Crystal & Symmetry & System & Method & Remark & Result \\
\hline
tetragonal titanium trialuminide (TiAl3) & I4/mmm & vacancy-mediated yttrium diffusion, occupying the Al lattice site, associated with a missing Al atom & optB86b-vdW on r²SCAN geometries & not checked against measurements; activation energies built on it missed their lab check & barrier to migration parallel to the (001) plane 1.48 eV; Em (3D), upper bound 2.09 eV; highest saddle-point energy for solute jumps, relative to the most stable solute–vacancy pair 1.48 eV \\
tetragonal Nb4N3 & I4/mmm & vacancy-mediated gallium diffusion, occupying the Nb lattice site, associated with a missing Nb atom & r2SCAN & not checked against measurements; activation energies built on it missed their lab check & barrier to migration parallel to the (001) plane 3.60 eV; Em (3D), upper bound 3.78 eV; highest saddle-point energy for solute jumps, relative to the most stable solute–vacancy pair 1.36 eV \\
hexagonal pentatitanium trisilicide (Ti5Si3) & P63/mcm & cadmium diffusing interstitially & PBEsol on r²SCAN geometries & not checked against measurements; a structure wasn't relaxed in its final electronic state & migration energy along [001] 1.24 eV; Em (3D), upper bound 4.24 eV; formation energy of the highest transition state for Cd migration, referenced to bulk Cd 3.51 eV; energy cost of the true interstitial over the most stable form, where it replaces a host atom on its site 0.53 eV; interstitial migration energy Em along a path that never takes a substitutional site 0.72 eV \\
trigonal tungsten hemicarbide (W2C) & P-31m & vacancy-mediated chromium diffusion, occupying the W lattice site, associated with a missing W atom & r2SCAN & not checked against measurements; activation energies built on it missed their lab check & migration energy along [001] 2.69 eV; Em (3D), upper bound 2.76 eV; highest saddle-point energy for solute jumps, relative to the most stable solute–vacancy pair 1.75 eV \\
cubic AlIr & Pm-3m & vacancy-mediated copper diffusion, occupying the Al lattice site, associated with a missing Al atom & PBEsol on r²SCAN geometries & not checked against measurements; an upper bound; activation energies built on it missed their lab check & migration barrier in all three dimensions 2.42 eV; highest saddle-point energy for solute jumps, relative to the most stable solute–vacancy pair 2.32 eV \\
cubic trinickel silicide (Ni3Si) & Pm-3m & zinc diffusing interstitially & optB86b-vdW on r²SCAN geometries & not checked against measurements & barrier to migration parallel to the (001) plane 0.68 eV; migration barrier in all three dimensions 1.20 eV; formation energy of the highest transition state for Zn migration, referenced to bulk Zn 4.22 eV; energy cost of the true interstitial over the most stable form, where it replaces a host atom on its site 0.57 eV; interstitial migration energy Em along a path that never takes a substitutional site 0.98 eV \\
W & Im-3m & Be migration by the vacancy mechanism, on W's site, paired with a vacancy of W & optB86b-vdW on r²SCAN geometries & not checked against measurements & migration barrier in all three dimensions 1.70 eV; highest saddle-point energy for solute jumps, relative to the most stable solute–vacancy pair 0.24 eV; impurity–vacancy binding energy (positive if attractive) 0.00 eV \\
diffusion of the interstitial C along the coincidence interface of tetragonal WSi2(110) with Si-terminated 3C-SiC(111) & - & 4:9 coincidence cell, rotation angle 0.2°, SiC strained by -1.7% and -2.5% & PBEsol & the same calculation in r2SCAN missed its lab check; an idealized interface & migration energy along [-111] 1.96 eV; activation energy for in-plane migration normal to [-111] 1.96 eV; excess migration barrier over bulk for the easiest direction 1.03 eV; migration barrier in the easiest direction minus the bulk's, plus the segregation energy -2.89 eV \\
single Ti adatom on the Si-terminated (110) surface of C49-TiSi2 & - & outermost atoms shifted to the lowest-energy configuration found without enlarging the as-cut cell & RPBE & the same calculation in r2SCAN missed its lab check on pure metals' adatoms; its lowest form is Si vacancy plus Ti on Si's site plus 2 × Si adatom; a lower path may exist; a lower form of the defect may exist; uses lower magnetic states in which it wasn't relaxed; another, rearranged cut of this plane is lower; this form of the face wouldn't be stable in equilibrium & migration energy Em for motion across [001] 1.51 eV; diffusion activation energy Q = E_f + Em across [001], stoichiometric crystal at 300 °C 2.14 eV; E‡ for migration at right angles to [001], relative to the unreconstructed defect configuration 1.25 eV \\
Ru2Al3 & I4/mmm & V migration by the vacancy mechanism, on Ru's site, paired with a vacancy of Ru & PBEsol on r²SCAN geometries & not checked against measurements; an upper bound; activation energies built on it missed their lab check & barrier to migration parallel to the (001) plane 3.31 eV; Em (3D), upper bound 6.50 eV; highest saddle-point energy for solute jumps, relative to the most stable solute–vacancy pair 2.85 eV \\
orthorhombic dinickel silicide (Ni2Si) & Pnma & vacancy-mediated germanium diffusion, replacing nickel, paired with a nickel vacancy, b the shortest and c the longest axis & r2SCAN & not checked against measurements; activation energies built on it missed their lab check & migration energy along [010] 1.18 eV; Em (3D), upper bound 1.32 eV; highest saddle-point energy for solute jumps, relative to the most stable solute–vacancy pair 1.18 eV \\
diffusion of the pair of substitutional P and a vacancy on Ni sites along the Σ7 (321)[-111] symmetric tilt grain boundary in CsCl-type NiAl & - & - & RPBE & not checked against measurements & migration energy along [-111] 1.64 eV; migration energy along [1-45] 1.64 eV \\
zircon (ZrSiO4) & - & tungsten diffusing interstitially, path: the lowest for long-range travel along one line, charge +2 & PBEsol & a change of spin could lower the barrier; not checked against measurements & migration barrier 1.06 eV; migration volume ΔVm = ∂Em/∂P 2.9 Å³ \\
diffusion of the pair of substitutional Mg and a vacancy on Al sites along the (112)[1-10] symmetric tilt grain boundary in θ-CuAl2 & - & - & r2SCAN & not checked against measurements; the defect's lowest form includes an antisite, and might come apart; a lower path may exist & migration energy along [1-10] 1.40 eV; migration energy along [11-1] 1.40 eV; excess migration barrier over bulk for the easiest direction 0.38 eV; migration barrier in the easiest direction minus the bulk's, plus the segregation energy -0.43 eV \\
cubic platinum dialuminide (PtAl2) & Fm-3m & vacancy-mediated niobium diffusion, occupying the Al lattice site, associated with a missing Al atom & r2SCAN & not checked against measurements; activation energies built on it missed their lab check & migration barrier in all three dimensions 1.24 eV; highest saddle-point energy for solute jumps, relative to the most stable solute–vacancy pair 1.24 eV \\
diffusion of the interstitial Cl along the Σ7 (21-30) twin boundary in WC-type TaN & - & - & PBEsol & not checked against measurements & migration energy along [0001] 2.72 eV \\
trigonal niobium subnitride (Nb2N) & P-31m & vacancy-mediated iridium diffusion, occupying the Nb lattice site, associated with a missing Nb atom & PBEsol on r²SCAN geometries & not checked against measurements; activation energies built on it missed their lab check & barrier to migration parallel to the (001) plane 3.01 eV; Em (3D), upper bound 3.13 eV; highest saddle-point energy for solute jumps, relative to the most stable solute–vacancy pair 2.38 eV \\
hexagonal molybdenum monophosphide (MoP) & P-6m2 & vacancy-mediated germanium diffusion, occupying the Mo lattice site, associated with a missing Mo atom & PBEsol on r²SCAN geometries & not checked against measurements; a structure wasn't relaxed in its final electronic state; an upper bound; activation energies built on it missed their lab check & barrier to migration parallel to the (001) plane 3.85 eV; Em (3D), upper bound 4.91 eV; highest saddle-point energy for solute jumps, relative to the most stable solute–vacancy pair 3.85 eV \\
cubic zirconium(IV) carbide (ZrC) & Fm-3m & vacancy-mediated germanium diffusion, occupying the C lattice site, associated with a missing C atom & r2SCAN & not checked against measurements; activation energies built on it missed their lab check & migration barrier in all three dimensions 3.05 eV; highest saddle-point energy for solute jumps, relative to the most stable solute–vacancy pair 2.98 eV \\
IrO2 & P42/mnm & Fe migration by the interstitial mechanism & PBEsol on r²SCAN geometries & not checked against measurements & migration energy along [001] 0.37 eV; migration barrier in all three dimensions 1.98 eV; formation energy of the highest transition state for Fe migration, referenced to bulk Fe 2.79 eV \\
cubic gold dialuminide (AuAl2) & Fm-3m & vacancy-mediated iron diffusion, occupying the Al lattice site, associated with a missing Al atom & PBEsol on r²SCAN geometries & not checked against measurements; a lower path may be missing; activation energies built on it missed their lab check & migration barrier in all three dimensions 1.11 eV; highest saddle-point energy for solute jumps, relative to the most stable solute–vacancy pair 1.06 eV \\
MoSi2 & I4/mmm & Sc migration by the vacancy mechanism, on Mo's site, paired with a vacancy of Mo & PBEsol on r²SCAN geometries & not checked against measurements; an upper bound; activation energies built on it missed their lab check & barrier to migration parallel to the (001) plane 6.09 eV; Em (3D), upper bound 8.88 eV; highest saddle-point energy for solute jumps, relative to the most stable solute–vacancy pair 3.14 eV \\
diffusion of the interstitial C along the Σ11 (113)[1-10] symmetric tilt grain boundary in L12 Al3Sc & - & - & PBEsol & not checked against measurements & migration energy along [1-10] 1.07 eV; migration energy along [33-2] 1.76 eV; excess migration barrier over bulk for the easiest direction -0.84 eV; migration barrier in the easiest direction minus the bulk's, plus the segregation energy -1.25 eV \\
alpha-calcium difluoride & - & V_{Ca}-mediated Na_{Ca} diffusion, path: the lowest for long-range travel, charge -3 & PBEsol & the pair may not be bound; not checked against measurements & migration barrier 1.87 eV; migration volume ΔVm = ∂Em/∂P 10.5 Å³; biaxial strain sensitivity of the activation energy for migration, (001) plane, tension positive, signed minimum over orientations -155 meV/%; maximum ∂Em/∂ε_biax over orientations, (001) plane, tensile strain positive -4 meV/%; minimum strain derivative of the migration barrier over orientations, uniaxial stress along [110] (tensile strain positive) -56 meV/%; upper limit over orientations of the slope of hopping barrier versus tensile strain, uniaxial loading along [110] 54 meV/% \\